First-principles data

compound, symmetry, case, theory, remark, transverse orbital magnetoresistance Δρ/ρ at Bλ = 100 T nm (averaged over three axes) [%], transverse orbital magnetoresistance Δρ/ρ at Bλ = 1000 T nm (averaged over three axes) [%], "longitudinal orbital magnetoresistance Δρ/ρ at Bℓ = 100 T nm, averaged over three axes [%]", "longitudinal orbital magnetoresistance Δρ/ρ at Bℓ = 1000 T nm, averaged over three axes [%]"
CaBe2Ge2-type SrPd2Sb2, -, geometry optimized at the r²SCAN level, r²SCAN + Boltzmann transport with a constant mean free path, not checked against measurements, 3.2, 63, 1.4, 16
CaRhSn2, Cmcm, "r2SCAN structure, axes a < c < b", LAK + Boltzmann transport with a constant mean free path, not checked against measurements, 2.0, 37, 0.66, 12
orthorhombic Lu1 Pd2 Si1, "Pnma, No. 62", "crystal structure from r²SCAN, lattice constants ordered c < b < a", r²SCAN + Boltzmann transport with a constant mean free path, not checked against measurements, 2.6, 63, 1.3, 23
Hf5GaSn3, P63/mcm, r2SCAN structure, r²SCAN + Boltzmann transport with a constant mean free path, not checked against measurements, 4.2, 79, 1.6, 22
Chevrel LiMo6S8, -, geometry optimized at the r²SCAN level, r²SCAN + SOC + Boltzmann transport with a constant mean free path, not checked against measurements, 1.9, 48, 1.1, 27
NaHg2, P6/mmm, r2SCAN structure, PBEsol + Boltzmann transport with a constant mean free path, not checked against measurements; the lattice has imaginary phonons at 295 K in one or more functionals, 1.1, 27, 0.34, 7.8
LaRu3Si2, P6/mmm, r2SCAN structure, r²SCAN + Boltzmann transport with a constant mean free path, not checked against measurements, 0.97, 40, 0.20, 8.0
orthorhombic Ag7 Ca2, "Cmcm, No. 63", "geometry optimized at the r²SCAN level, axis convention b < a < c", PBEsol + Boltzmann transport with a constant mean free path, not checked against measurements, 6.3, 96, 3.0, 38